According to hybrid DFT (HSE06), an As• site back-bonded to two Ga and one As, near the interface of Al2O3 grown on As-terminated GaAs(001) (1.2 Å into the GaAs from interface 1, the upper As-terminated (001) face of GaAs against Al2O3, total charge 0, reaction: As• + HF → As-F + H) (remark: one path at one site in one model; the dangling bond's spin starts on another atom; the released atom ends up bonded, not free; an end point may not be fully relaxed; more than one step, with one saddle converged; not checked against measurements) has an apparent reaction barrier measured from the isolated neutral dangling bond and gaseous HF of 1.86 eV.
According to r2SCAN+rVV10, a Ga dangling bond with two Sb and one O back-bond near the Al2O3/Ga-terminated GaSb(001) interface (0.2 Å into the GaSb from interface 1, the upper cation-terminated (001) face of GaSb against Al2O3, total charge 0, reaction: Ga• + HF → Ga-F + H) (remark: one path at one site in one model; the released atom ends up bonded, not free; an end point may not be fully relaxed; a higher saddle may be missing; more than one step, with one saddle converged; not checked against measurements) has an apparent reaction barrier measured from the isolated neutral dangling bond and gaseous HF of 0.40 eV.
According to RPBE, a Ge dangling bond (backed by three Ge) near the interface of SiO2 on Ge(001) (1.1 Å into the Ge from interface 2, total charge 0, reaction: Ge• + HF → Ge-F + H) (remark: one path at one site in one model; a route with other bond changes is lower; not checked against measurements) has an apparent reaction barrier measured from the isolated neutral dangling bond and gaseous HF of 2.13 eV.